At the a collision-limit estimate on CCSD(T)//PBE0-D3(BJ) level, the gas-phase reaction SiH3(OEt) → SiH2(OEt) + H (remark: not checked against measurements) shows a log10(k∞,max/s⁻¹) at 200 °C of -25.7, a log10(k∞,max/s⁻¹) at 300 °C of -18.2 and a log10(k∞,max/s⁻¹) at 400 °C of -13.0. At the a collision-limit estimate on ωB97M(2)//PBE0-D3(BJ) level, the gas-phase reaction Ti(OiPr)4 → Ti(OiPr)3 + OiPr (remark: not checked against measurements) shows a log10(k∞,max/s⁻¹) at 200 °C of -23.1, a log10(k∞,max/s⁻¹) at 300 °C of -15.2 and a log10(k∞,max/s⁻¹) at 400 °C of -9.6.